Calculated properties

We ran optB88-vdW//r2SCAN+rVV10 on the reaction O-H* + MoCl5 → O-MoCl4* + HCl at a full inhibitor layer of (dimethylamino)trimethylsilane (bound by SiMe3(NMe2) + H* → SiC3H9* + C2H7N; 3.1 per nm²), less one molecule per cell, on OH-terminated monoclinic HfO2(-111) (2.3 terminal and 2.3 bridging OH nm⁻²) (1.31 nm² cell) (remark: not checked against measurements; from a constrained structure, not a true saddle; the reference layer relaxed to a lower form) and found that its transition-state energy (relative to the separated reactants) is -0.76 eV, its activation barrier (from the adsorbed state) is 0.45 eV and its shift of the transition-state energy by the inhibitor (inhibited less uninhibited surface, each at its best site) is 0.90 eV.
We ran optB88-vdW//r2SCAN+rVV10 on the reaction [C2H5S]* + Mo(CO)6 → [C2H5S]Mo(CO)5* + CO at a full inhibitor layer of ethanethiol (bound by EtSH → C2H5S* + ½ H2; 5.0 per nm²), less one molecule per cell, on bare TiN(100) surface (1.78 nm² cell) (remark: not checked against measurements) and found that its transition-state energy (relative to the separated reactants) is 0.22 eV and its activation barrier (from the adsorbed state) is 0.98 eV.
We ran optB88-vdW//r2SCAN+rVV10 on the reaction TiI4 → TiI3* + I* at a full inhibitor layer of aniline (bound by aniline → C6H6N* + ½ H2; 1.9 per nm²) on bare (0001) face of ruthenium (1.57 nm² cell) (remark: not checked against measurements; from a constrained structure, not a true saddle; other bonds change too; the inhibitors move aside, over an unknown barrier) and found that its transition-state energy (relative to the separated reactants) is -4.21 eV.